At the WC level, LaB6 (space group Pm-3m) shows a density of states within about 0.4 eV of the Fermi energy of 0.127 states/eV per atom.